Calculated properties

PBE gives monoclinic Sc$_2$TiSiO$_7$ (Cm, monoclinic) (-3.6% biaxial strain in the (001) plane, other dimensions held) a total energy per atom referenced to zero strain of 37.64 meV/atom and an average of the two in-plane principal stresses (tension taken as positive) of -13.73 GPa.